Calculated properties

formula & symmetry & system & theory & remark & result \\
\hline
Ag₂MgSe₄Te & P2/m, #10 & - & SCAN+rVV10 & - & density of states within about 0.4 eV of the Fermi level 0.271 states/eV per atom \\
RuZr₁₅ & Pm3̄m, #221 & - & PET-OMat-S (machine-learned potential) & - & bulk modulus 84 GPa \\
Ta3NbRu2 & P1 & - & OFR2 & doubtful: it includes the strain energy of another functional's geometry & energy relative to the Amm2 order -1.366 meV/atom \\
BaPb₃ & R3̄m, #166 & (0001)-plane biaxial strain: +1.6% & r²SCAN & - & volume 35.0 Å³ per atom \\
Hg4P6N12S & I-43m & - & PBEsol & - & formation energy -0.29 eV per atom \\
BaNbO₆PbTa & F4̄3m, #216 & - & LDA & - & volume 13.1 Å³ per atom \\
GeSbScTe₄ & Cm, #8 & - & rev-vdW-DF2 & - & volume 30.6 Å³ per atom \\
Bi₃NbO₇ & C222₁, #20 & biaxially strained by +2.4% in the (010) plane, cell otherwise fixed & GW (G0W0 from r2SCAN) & - & computed band gap 2.92 eV \\
BeCu₂PbTe₄ & I4̄, #82 & - & PET-MAD-S 1.6 (machine-learned potential) & - & formation energy -0.22 eV per atom \\
Pb₇SnTe₈ & Fm3̄m, #225 & - & HSE06 & - & volume 34.2 Å³ per atom \\
TaNb2MoC4 & Cm & +5.4% shear strain between [100] and [010] & PBEsol & - & density of states within about 0.2 eV of the Fermi level 0.308 states/eV per atom; energy relative to the unstrained cell 26.62 meV/atom; shear stress 14.44 GPa \\
Ag₇Cu & Fm3̄m, #225 & - & r²SCAN & - & volume 16.6 Å³ per atom \\
MnPt2Co3 & C2/m & +1.5% uniaxial strain along [010], other dimensions held & HSE06 & doubtful: the cell isn't fully relaxed & computed band gap 0.00 eV \\
dirubidium hexafluoromanganate (Rb₂MnF₆) & P6₃mc, #186 & ferromagnetic & LDA+U & - & magnetic moment 0.33 μB per atom \\
Mg₂S₂SnTe & I4/mmm, #139 & - & PET-MAD-S 1.6 (machine-learned potential) & without LO-TO splitting & highest zone-center phonon 334 cm⁻¹ \\
Al₅TiZn₂ & C2/m, #12 & (010)-plane biaxial strain: +1% & MACE-MPA-0 (machine-learned potential) & doubtful & energy relative to the unstrained cell 1.223 meV/atom; mean in-plane stress, positive in tension 1.253 GPa \\